Within PBE, a neutral Te-on-Se antisite in Cd2SeTe (space group P3m1) (36-atom cell) is found to have an average nearest-neighbor outward relaxation at the defect site of 0.129 Å and a max. displacement of host atoms of 0.161 Å.
Within rVV10, a neutral Cr-site vacancy in rhombohedral CrCl<sub>3</sub> (32-atom cell) is found to have an average nearest-neighbor outward relaxation at the defect site of 0.064 Å and a max. displacement of host atoms of 0.181 Å.